{"compound": "CaBi2ZrO6", "space_group": "R3", "method": "r²SCAN", "electron effective mass [mₑ]": 0.90}
{"compound": "AgCaSe3Y", "space_group": "C2/m", "method": "r²SCAN", "electron effective mass [mₑ]": 0.42}
{"compound": "germanium dichloride (GeCl2)", "space_group": "C2/c", "method": "r2SCAN+rVV10", "electron effective mass [mₑ]": 0.67}
{"compound": "HgIRb", "space_group": "P4/nmm", "method": "r2SCAN+rVV10", "electron effective mass [mₑ]": 0.40}
{"compound": "Cl4NaY", "space_group": "P2/c", "method": "r2SCAN+rVV10", "electron effective mass [mₑ]": 2.10}
{"compound": "TlInGeCl6", "space_group": "P312", "method": "r2SCAN+rVV10", "electron effective mass [mₑ]": 1.20}
{"compound": "NaPa3Rb4Se8", "space_group": "R-3m", "method": "r2SCAN+rVV10", "electron effective mass [mₑ]": 5.90}
{"compound": "Ag5BiF8", "space_group": "I-4", "method": "r²SCAN", "electron effective mass [mₑ]": 1.90}